Simulation summary

According to PBEsol, rhombohedral Hf3 N8 Si3 in R-3m, rhombohedral has a mass per unit volume of 8.093 g/cm3, an average nearest-neighbor distance ⟨dNN⟩ of 1.889 angstrom, a cell parameter a of 5.975 angstrom, a cell parameter along the c axis of 14.57 angstrom and an average Si-site bond length (first coordination sphere) of 1.911 angstrom.
According to PBE, monoclinic C4 Fe3 Ni1 in Cm, monoclinic has a mass per unit volume of 6.909 g/cm3, an average nearest-neighbor distance ⟨dNN⟩ of 1.727 angstrom, a lattice parameter b of 5.077 angstrom, a cell parameter along the c axis of 3.747 angstrom, a β (conventional cell) of 110.9 degrees and an average C-site bond length (first coordination sphere) of 1.875 angstrom.
According to PBEsol, orthorhombic ordered In0.25Al0.75Sb in Amm2, orthorhombic has a mass per unit volume of 4.637 g/cm3, an average nearest-neighbor distance ⟨dNN⟩ of 2.686 angstrom, a cell parameter a of 4.426 angstrom, a lattice parameter b of 8.846 angstrom, a cell parameter along the c axis of 12.49 angstrom and a mean distance d_avg of the 4 nearest atoms from the In site of 2.783 angstrom.
According to PBE, cubic tungsten dinitride in Fd-3m, cubic (uniaxial strain ∥ [001]: +4.5%) has a mass per unit volume of 4.439 g/cm3, an average nearest-neighbor distance ⟨dNN⟩ of 1.862 angstrom, a minimum distance from W to its nearest neighbors of 1.862 angstrom, a maximum first-shell bond length around tungsten of 1.862 angstrom and an average transverse strain of -1.912 %. In experiments on unstrained WN2 (phase not stated), the density is 7.7 g/cm³ (298 K).
According to PBEsol, tetragonal vanadium oxyphosphate in P4/n, tetragonal has a mass per unit volume of 3.354 g/cm3, an average nearest-neighbor distance ⟨dNN⟩ of 1.551 angstrom, a cell parameter a of 6.044 angstrom, a cell parameter along the c axis of 4.388 angstrom and a minimum V–neighbor distance d_min of 1.588 angstrom. Experimentally, VPO5 (P4/n) has a = 6.014 Å (α).
At the PBEsol level, cubic Ba2 O6 Pb1 Ti1 in Fm-3m, cubic (biaxial ε∥ = -2.4%, (001) plane) shows a mass per unit volume of 7.622 g/cm3, an average nearest-neighbor distance ⟨dNN⟩ of 2.140 angstrom, a minimum distance from O to its nearest neighbors of 1.920 angstrom, a maximum first-shell bond length around oxygen of 2.202 angstrom and a (001) out-of-plane strain of 1.723 %.
At the rev-vdW-DF2 level, rhombohedral C5 Si3 Ti2 in R3m, rhombohedral shows a mass per unit volume of 3.480 g/cm3, an average nearest-neighbor distance ⟨dNN⟩ of 1.813 angstrom, a cell parameter a of 2.981 angstrom, a cell parameter along the c axis of 44.66 angstrom and an average Ti-site bond length (first coordination sphere) of 1.969 angstrom.
According to PBEsol, cubic Sb4 Si3 in Fd-3m, cubic has a mass per unit volume of 5.267 g/cm3, an average nearest-neighbor distance ⟨dNN⟩ of 2.632 angstrom, a cell parameter a of 11.29 angstrom and a minimum Si–neighbor distance d_min of 2.587 angstrom.
At the PBE level, NbWSi in P-62m shows a mass per unit volume of 10.84 g/cm3, an average nearest-neighbor distance ⟨dNN⟩ of 2.574 angstrom, a cell parameter a of 6.957 angstrom, a cell parameter along the c axis of 3.343 angstrom and a mean distance d_avg of the 4 nearest atoms from the W site of 2.537 angstrom.
At the PBE+D3(BJ) level, hexagonal O4 Ru1 W1 in P-6m2, hexagonal shows a mass per unit volume of 8.297 g/cm3, an average nearest-neighbor distance ⟨dNN⟩ of 2.041 angstrom, a cell parameter a of 2.855 angstrom, a cell parameter along the c axis of 9.893 angstrom and a mean distance d_avg of the 6 nearest atoms from the Ru site of 2.028 angstrom.
At the r²SCAN level, yttrium hafnate pyrochlore (uniaxial strain ∥ [001]: +2%) shows a mass per unit volume of 7.484 g/cm3, an average nearest-neighbor distance ⟨dNN⟩ of 2.118 angstrom, a minimum distance from O to its nearest neighbors of 2.060 angstrom, a maximum first-shell bond length around oxygen of 2.267 angstrom and an average transverse strain of -0.484 %.
According to r²SCAN, monoclinic silicon carbide in C2/c, monoclinic has a mass per unit volume of 3.226 g/cm3, an average nearest-neighbor distance ⟨dNN⟩ of 1.780 angstrom, a cell parameter a of 7.256 angstrom, a lattice parameter b of 5.610 angstrom, a cell parameter along the c axis of 5.158 angstrom and a β (conventional cell) of 128.1 degrees. When SiC (α (6H), P63mc) is measured, the density is 3.2 g/cm³.
According to PBE+D3(BJ), trigonal ordered ZrS0.5Se1.5 in P-3m1, trigonal has a mass per unit volume of 5.268 g/cm3, an average nearest-neighbor distance ⟨dNN⟩ of 2.642 angstrom, a cell parameter a of 3.712 angstrom and a mean distance d_avg of the 6 nearest atoms from the Zr site of 2.654 angstrom.
At the r²SCAN level, HfNbTi2Si4 in Pmmm (remark: doubtful: the cell's symmetry or starting geometry may have kept it from a lower structure) shows a mass per unit volume of 6.390 g/cm3, an average nearest-neighbor distance ⟨dNN⟩ of 2.599 angstrom, a cell parameter a of 3.644 angstrom, a lattice parameter b of 4.524 angstrom, a cell parameter along the c axis of 7.557 angstrom and a mean distance d_avg of the 12 nearest atoms from the Nb site of 2.859 angstrom.
According to PBE, tetragonal O7 Sr3 Zr2 in I4/mmm, tetragonal has a mass per unit volume of 5.049 g/cm3, an average nearest-neighbor distance ⟨dNN⟩ of 2.214 angstrom, a cell parameter a of 4.168 angstrom and a mean distance d_avg of the 6 nearest atoms from the Zr site of 2.090 angstrom.
According to PBE, orthorhombic Bi1 Cu1 O3 Sr1 in Cmcm, orthorhombic has a mass per unit volume of 7.282 g/cm3, an average nearest-neighbor distance ⟨dNN⟩ of 2.224 angstrom, a cell parameter a of 3.483 angstrom, a lattice parameter b of 11.66 angstrom, a cell parameter along the c axis of 9.168 angstrom and an average O-site bond length (first coordination sphere) of 2.117 angstrom.
According to PBEsol, cubic antimony in Im-3m, cubic has a mass per unit volume of 7.821 g/cm3, an average nearest-neighbor distance ⟨dNN⟩ of 3.226 angstrom, a cell parameter a of 3.725 angstrom and a mean distance d_avg of the 10 nearest atoms from the Sb site of 3.326 angstrom. In experiments on Sb (rhombohedral, R-3m), the density is 6.7 g/cm³ (293 K).
At the PBE level, orthorhombic ordered W0.5Mo0.5Se3 in Cmmm, orthorhombic shows a mass per unit volume of 4.766 g/cm3, an average nearest-neighbor distance ⟨dNN⟩ of 2.466 angstrom, a cell parameter a of 9.606 angstrom, a lattice parameter b of 16.66 angstrom, a cell parameter along the c axis of 9.843 angstrom and a mean distance d_avg of the 2 nearest atoms from the Se site of 2.481 angstrom.
According to PBEsol, cubic Rh1 Ru3 in Pm-3m, cubic (biaxial ε∥ = +1%, (110) plane) has a mass per unit volume of 12.41 g/cm3, an average nearest-neighbor distance ⟨dNN⟩ of 2.651 angstrom, a minimum distance from Ru to its nearest neighbors of 2.651 angstrom, a maximum first-shell bond length around ruthenium of 2.692 angstrom and a (110) out-of-plane strain of -0.526 %.
At the PBEsol level, rhombohedral Cd5 S6 Zn1 in R3, rhombohedral shows a mass per unit volume of 4.771 g/cm3, an average nearest-neighbor distance ⟨dNN⟩ of 2.439 angstrom, a cell parameter a of 7.048 angstrom, a cell parameter along the c axis of 19.90 angstrom and a mean distance d_avg of the 4 nearest atoms from the S site of 2.493 angstrom.
According to PBE, trigonal Al2 O6 Sn1 Sr1 in P-3m1, trigonal has a mass per unit volume of 4.754 g/cm3, an average nearest-neighbor distance ⟨dNN⟩ of 1.940 angstrom, a cell parameter a of 3.529 angstrom, a cell parameter along the c axis of 11.54 angstrom and a mean distance d_avg of the 8 nearest atoms from the Sn site of 2.213 angstrom.
At the PBE level, Na3TaSe4 in I-43m shows a mass per unit volume of 4.407 g/cm3, an average nearest-neighbor distance ⟨dNN⟩ of 2.672 angstrom, a cell parameter a of 7.527 angstrom and a mean distance d_avg of the 4 nearest atoms from the Ta site of 2.425 angstrom.
At the PBE level, TlCl in Fm-3m (+0.75% uniaxial strain along [001]) shows a mass per unit volume of 5.718 g/cm3, an average nearest-neighbor distance ⟨dNN⟩ of 3.256 angstrom, a minimum distance from Tl to its nearest neighbors of 3.256 angstrom, a maximum first-shell bond length around thallium of 3.285 angstrom and an average transverse strain of -0.141 %. Experimentally, unstrained TlCl (NaCl structure, Fm-3m) has a density of 6.37 g/cm³.
At the PBEsol level, zinc aluminate spinel shows a mass per unit volume of 4.587 g/cm3, an average nearest-neighbor distance ⟨dNN⟩ of 1.922 angstrom, a cell parameter a of 8.098 angstrom and a mean distance d_avg of the 6 nearest atoms from the Al site of 1.917 angstrom. Experimentally, ZnAl2O4 (Fd-3m) has a density of 4.6083 g/cm³ (gahnite, X-ray density) and a = 8.099 Å (spinel).